Simulation summary

At the harmonic transition-state theory on rev-vdW-DF2 level, the elementary step Ru(acac)(CO)* → Ru(CO)* + acac* over Ru(0001) (acac: acetylacetonate) (remark: this method missed its lab check on barriers; DFT didn't follow the whole path) shows a log10 k$_{fwd}$ (s⁻¹) at 200 °C of 4.1, a log10 k$_{fwd}$ (s⁻¹) at 300 °C of 5.3, a log10 k$_{fwd}$ (s⁻¹) at 400 °C of 6.2 and a log10 of the site-normalized backward rate constant in s⁻¹ at unit coverages, 300 °C of 7.5.